Computed values

Within GGA-PBE, Co on the Cu site in pyrite copper ditelluride (site fraction 1/8) is found to have a unit-cell edge length a of 6.612 Å, an average distance from the impurity site to the 6 nearest atoms of 2.590 Å and a per-atom volume change ΔV/V0 of -1.898 %.